wurtzite Al0.67Sc0.33N in which Hf replaces 4.17% of the cations and C replaces 4.17% of the anions, zero stress, one Al30Sc16Hf2C2N46 special quasirandom structure (SQS), single-domain
functional: r2SCAN+rVV10
clamped-ion piezoelectric constant e33: -0.47 C/m²
internal-strain part of the piezoelectric constant e33: 3.33 C/m²
clamped-ion elastic constant C33: 356 GPa